SrMg2Bi2(0001) covered by GeSb2Te4(0001) by r2SCAN+rVV10 → interfacial work of separation 0.424 J/m2, shortest interfacial contact distance 3.02 Å, interface dipole potential step ΔV 0.143 eV
trigonal GeO2(10-10) covered by AlPO4(10-10) by r2SCAN+rVV10 → shortest interfacial contact distance 1.69 Å
F-43m GaP(111)B on C2/m BiS2(10-1) by r2SCAN+rVV10 with HSE06 band edges → valence band offset E_v(GaP) − E_v(BiS2) 0.504 eV, conduction band offset E_c(GaP) − E_c(BiS2) 1.29 eV
Cmc21 WP2(111) on P-3m1 BaMg2P2(0001) by r2SCAN+rVV10 → shortest interfacial contact distance 2.24 Å, interface dipole potential step ΔV 1.41 eV
In0.25Ga0.75P/AlAs on Al0.6875Ga0.3125As(001) by HSE06+SOC → conduction band offset E_c(AlAs) − E_c(In0.25Ga0.75P) -0.103 eV, valence band offset E_v(In0.25Ga0.75P) − E_v(AlAs) 0.198 eV, calculated bandgap of In0.25Ga0.75P 1.89 eV, calculated bandgap of AlAs 1.99 eV
V2AlC(0001) deposited on LuTaO4(010) by r2SCAN+rVV10 with HSE06 band edges (remark: this method failed a lab check: a barrier's change between two metals on one substrate) → n-type Schottky barrier height 1.21 eV, p-type Schottky barrier height 4.49 eV
MgF2(110) covered by NaN3(01-12) by r2SCAN+rVV10 → interfacial work of separation 0.742 J/m2, shortest interfacial contact distance 2.12 Å, interface dipole potential step ΔV -1.96 eV
Mg(0001) covered by SiTe2(0001) by r2SCAN+rVV10 → interfacial work of separation 1.05 J/m2, shortest interfacial contact distance 2.71 Å, work function difference (SiTe2 minus Mg) 1.16 eV
Amm2 BaTiO3(100) on Pm-3m BaSnO3(100) by r2SCAN+rVV10 → interfacial work of separation 2.83 J/m2, shortest interfacial contact distance 2.07 Å, interface dipole potential step ΔV -2.55 eV
Ag2O3(110)/TiO2(110) (P42/mnm) heterostructure by r2SCAN+rVV10 with HSE06 band edges → valence band offset E_v(Ag2O3) − E_v(TiO2) -0.619 eV, conduction band offset E_c(Ag2O3) − E_c(TiO2) -2.29 eV
2D heterostructure W0.5Mo0.5Te2/HfSeS by r2SCAN+rVV10 → areal binding energy 15.5 meV/Å^2, interlayer distance 3.60 Å, potential step due to the interface dipole -0.120 eV
RuAl2(101)/As2Te3(100) heterostructure by r2SCAN+rVV10 with HSE06 band edges → valence band offset E_v(RuAl2) − E_v(As2Te3) 0.593 eV, conduction band offset E_c(RuAl2) − E_c(As2Te3) 0.521 eV
BaTiO3–LaSc0.5Al0.5O3 heterointerface, (001) orientation, at the in-plane lattice constant of BaTiO3 by a dielectric-dependent hybrid+SOC → valence band offset E_v(BaTiO3) − E_v(LaSc0.5Al0.5O3) 0.312 eV, calculated bandgap of BaTiO3 3.19 eV, calculated bandgap of LaSc0.5Al0.5O3 6.23 eV
I-42m Cu2ZnGeS4(001) on I-42m Zr3GeO8(001) by r2SCAN+rVV10 → interfacial work of separation 0.871 J/m2, shortest interfacial contact distance 2.07 Å, interface dipole potential step ΔV 0.546 eV
KF(100)/HfSe3(001) heterostructure by r2SCAN+rVV10 with HSE06 band edges → valence band offset E_v(KF) − E_v(HfSe3) -2.47 eV, conduction band offset E_c(KF) − E_c(HfSe3) 5.11 eV
AlAs0.0625Sb0.9375/Al0.8125Ga0.1875Sb on GaSb(001) by HSE06+SOC → conduction band offset E_c(Al0.8125Ga0.1875Sb) − E_c(AlAs0.0625Sb0.9375) -0.00253 eV, valence band offset E_v(AlAs0.0625Sb0.9375) − E_v(Al0.8125Ga0.1875Sb) -0.128 eV, calculated bandgap of AlAs0.0625Sb0.9375 1.50 eV, calculated bandgap of Al0.8125Ga0.1875Sb 1.37 eV